Computed values

DFT (r2SCAN) predicts that cubic ScLiRb₂F₆ (Fm3̄m) has an energy of formation of -3.6 eV/atom.